Formula  Symmetry  Case  Method  Surface energy σ [J/m²]
Al2Ga4La3(100) slab  C2/m  terminated by half a layer of La over Ga  r²SCAN  1.22
lanthanum sulfide(101) slab  Pnma  terminated by La (out of LaS) over S (out of LaS) and S  r²SCAN+rVV10  0.85
WMo3  Fm-3m  (100) surface, ending in half a plane of Mo over WMo  r²SCAN  3.75
RhScGe(101) slab  Pnma  terminated by Ge over Sc  r²SCAN  1.48
PtCu2O5(001) slab  C2/c  terminated by half a layer of O over half a layer of Pt, half a layer of O and O  r²SCAN  1.41
C8H12Li2N2O13(100) slab  P21/m  terminated by 2 H over H2O4  r²SCAN+rVV10  0.37
barium squarate(112) slab  I4/mcm  terminated by O over CO2  r²SCAN  0.48
Sn7La3(151) slab  Cmmm  terminated by LaSn over 2 Sn, LaSn and 2 Sn  r²SCAN  0.65
CaB3O5(OH)  Pna21  (100) surface, ending in O over H  r²SCAN  0.91
ZnNdAsO(101) slab  P4/nmm  terminated by As over ZnO  r²SCAN  0.93
Fe6Ge5(021) slab  C2/m  terminated by Ge (out of 3 Ge) over 2 Ge (out of 3 Ge) and 2 Fe  r²SCAN  1.19
Rh2NiLa2(010) slab  Cmce  terminated by La over Rh  r²SCAN  1.15
Ta2ZrC(010) slab  Cmmm  terminated by Ta over ZrC  r²SCAN  3.19
MoScCa2O6(010) slab  P21/c  terminated by O over O and Ca  r²SCAN+U  1.31
Sn4Au4Sr3(100) slab  Immm  terminated by Sn4Au4Sr3 over Sn4Au4Sr3  r²SCAN  0.70
cubic Laves phase yttrium dialuminide(100) slab  -  terminated by half a layer of Al over Y  r²SCAN  1.51
In2TeS2(110) slab  I41md  terminated by In over half a layer of S and Te  r²SCAN+rVV10  0.60
PtLa2O2(101) slab  I4/mmm  terminated by La over O  r²SCAN  0.71
cubic aluminum fluoride(210) slab  -  terminated by half a layer of AlF2 over F  r²SCAN  0.94
RbPrTe4  P4/nbm  (101) surface, ending in Te over Te  r²SCAN+rVV10  0.51
α-ThSi2-type calcium disilicide(101) slab  -  terminated by Ca over Si  r²SCAN  0.77
PtHfSr(102) slab  P4/nmm  terminated by Pt over Sr and Hf  r²SCAN  1.05
Zn3Sc2(021) slab  Cmcm  terminated by ScZn over Zn  r²SCAN  1.62
MnBaP2O7(001) slab  P-1  terminated by BaO over PO2  r²SCAN+U  0.69